Calculated properties

[r²SCAN+rVV10] C8H8HgN4S2 (#43): H 1s PDOS per atom integrated over occupied states = 0.7, VBM-referenced center of mass of the occupied H 1s partial DOS = -5.14 eV, S 3p PDOS per atom integrated over occupied states = 4.3, VBM-referenced center of mass of the occupied S 3p partial DOS = -2.77 eV
[r2SCAN meta-GGA] Ir2AgZn3 (#65): worst-axis ρ0λ = 22.6 ×10⁻¹⁶ Ω m²
[r2SCAN meta-GGA] Y3Mg3RhZn2 (#189): colour parameter L* = 82, CIELAB a* = -1, b* value = 13, chroma in the CIE L*a*b* colour space = 13
[r²SCAN+rVV10] C11H7N (#4): electric field gradient Vzz at N = -8.03 ×10²¹ V/m², η of the EFG at N = 0.17, magnitude of CQ(N) = 3.97 MHz, N NQR frequency ν_NQR (highest line) = 3.14 MHz
[r2SCAN meta-GGA] Sr3AtO6 (#148): At 6p PDOS per atom integrated over occupied states = 1.8, EF-referenced center of mass of the occupied At 6p partial DOS = -5.78 eV, O 2p PDOS per atom integrated over occupied states = 5.1, EF-referenced center of mass of the occupied O 2p partial DOS = -2.45 eV
[r2SCAN meta-GGA] FePt3Sb8 (#10): ΔEf = -0.37 eV atom⁻¹
[r²SCAN + SOC] Cs6HF5 (#12): spin-splitting energy ΔE (VB) = 0.00 meV, valence-band spin-splitting constant = 0.00 eV Å, conduction band spin-splitting energy = 0.00 meV, conduction-band spin-splitting coefficient α = 0.00 eV Å
[r2SCAN meta-GGA] Ca3Cd2Ga (P-3m1): Ca 3d partial density of states at the Fermi level per eV per Ca atom = 0.50, Cd 4d partial density of states at the Fermi level per eV per Cd atom = 0.006, Ga 4s partial density of states at the Fermi level per eV per Ga atom = 0.030, Ga 4p partial density of states at the Fermi level per eV per Ga atom = 0.39
[r²SCAN+rVV10] Fr4TlSbCl12 (#123): mean Bader basin volume V_Bader of Fr = 40.0 Å³, mean Bader basin volume V_Bader of Tl = 17.4 Å³, mean Bader basin volume V_Bader of Sb = 12.2 Å³, mean Bader basin volume V_Bader of Cl = 31.5 Å³
[r2SCAN meta-GGA] Cu2SeF (#12): ΔEf = -0.71 eV atom⁻¹
[r²SCAN+rVV10] lutetium polonide (LuPo) (#225): Lu 5d PDOS per atom integrated over occupied states = 2.3, EF-referenced center of mass of the occupied Lu 5d partial DOS = -3.50 eV, Lu 4f PDOS per atom integrated over occupied states = 14, EF-referenced center of mass of the occupied Lu 4f partial DOS = -6.82 eV, Po 6p PDOS per atom integrated over occupied states = 4.4, EF-referenced center of mass of the occupied Po 6p partial DOS = -4.87 eV
[r2SCAN meta-GGA] Nb4GeC3 (#194): ΔEf = -0.61 eV atom⁻¹